Simulation summary

PET-MAD-S 1.6 (machine-learned potential) gives rhombohedral CuAgSrSi (R3m) a formation energy of -0.23 eV/atom.
GGA-PBE gives a (010)-oriented orthorhombic Al2InLu2As surface (Amm2) (6.3 Å thick film) a mean distance to the nearest neighbour of 2.832 Å, a distance between the film's outermost nuclei of 6.353 Å and a shortest distance between two atoms of 2.703 Å.
PBE0@PBE predicts that the (010) surface of SnSiO4 (Cmmm) (6.4 Å film) has an ionization energy of 9.26 eV.
r2SCAN+rVV10 gives a 2D form of trigonal Pt4O4SeS3 (P3m1) (1-layer slab) a cleavage energy of 0.75 J/m2.
LDA predicts that Se_Cl in a sheet of VOCl (x_Se = 25%) (remark: doubtful) has a work function of 5.11 eV.
AM05 predicts that a 2D form of BiSb3Te6 has an electron affinity of 4.04 eV.
r2SCANh predicts that V_Mg⁰ in trigonal ordered Mg0.5Cd0.5Te (P3m1) (calculated in a cell of 36 atoms) has a calculated widest gap near the Fermi level of 1.875 eV, a calculated gap between filled and empty levels of 0.236 eV, a net spin moment of the cell of 2 μB and a largest spin moment on one atom of 0.176 μB.
MACE-MPA-0 (machine-learned potential) predicts that rhombohedral InLi4Na2Sb (R-3m) has a bulk modulus of 26 GPa.
GGA-PBE gives tetragonal ScCsBrCl2 (P4/mmm) a density of states within about 0.4 eV of the Fermi level of 0.593 states/eV per atom, a shear modulus (Hill average) of 17.73 GPa, a Young's modulus (Hill average) of 44.71 GPa and a highest zone-centre vibration of the computed cell of 258.9 cm⁻¹.
MEAM (force field) gives a (110)-oriented zincblende AlN surface (7.8 Å thick film) a surface energy of 1.80 J/m2.
GGA-PBEsol predicts that a (100)-oriented tetragonal Al4CuPt surface (I422) (9.1 Å thick film) has a mean distance to the nearest neighbour of 2.498 Å, a distance between the film's outermost nuclei of 7.590 Å and a shortest distance between two atoms of 2.467 Å.
GGA-PBEsol predicts that a (100)-oriented orthorhombic PtPdGeSi surface (Pmn2_1) (3.6 Å thick film) has a work function of 4.81 eV.